aqueous cleavage of the Si-H bond of Si(SiH3)(CH3)(OH)-H (a cluster model of silicon with carbon) by HF2⁻, 1 M etchant, 3 more waters treated explicitly, associative channel by LC-ωPBE-D3(BJ)/SMD//B3LYP-D4 (remark: this method missed its lab check; the change with temperature is unreliable) -> log10(k_Eyring/s⁻¹) per bond at 80 °C with 1 mol/L etchant 1.2
amorphous InGaZnO4 of low density (4.75 g/cm³), O atom (bonded to 2 Ga and 1 Zn; 3.56 Å from the defect) at interstitial H (charge -1; as a hydroxyl; nearest metals Ga at 2.4 Å, Zn at 2.7 Å, In at 2.7 Å, In at 2.9 Å and Ga at 2.9 Å) by DFT (r2SCAN) (remark: such values missed their lab check; a learned potential made the glass; it may ionize in a larger cell; metals trap two of the electrons, and in HSE06 such forms are almost never as stable as charge +1) -> NQCC C_Q for ¹⁷O 5.83 MHz, quadrupolar asymmetry parameter ηQ 0.82
gaseous Zn(allyl)Cl, name: (allyl)chlorozinc by ωB97M-V//ωB97X-D3(BJ) (remark: not checked against measurements) -> first vertical ionization energy 9.07 eV, adiabatic ionization energy 8.57 eV, EA_ad 0.46 eV, anion VDE 1.52 eV
amorphous Si3N4 with 4.3 NH2 and 4.3 NH per nm², carrying the product of Ru(chd)(CO)3 → Ru(chd)(CO)2* + CO, reaction Ru(chd)(CO)2* + H2 → Ru(chd)(CO)2(H2) (which leaves the surface), lateral cell area: 1.16 nm² by r²SCAN+rVV10 (remark: one patch of a glass that a learned potential made; the slab has a lower form) -> dTS(Ru–H) of the bond formed in the reaction 2.48 Å, Ru–N separation at the saddle point for the bond that breaks 3.37 Å, lower bound on the imaginary frequency of the transition state 160 cm⁻¹, zero-point energy correction to the transition-state energy relative to the separated reactants 0.05 eV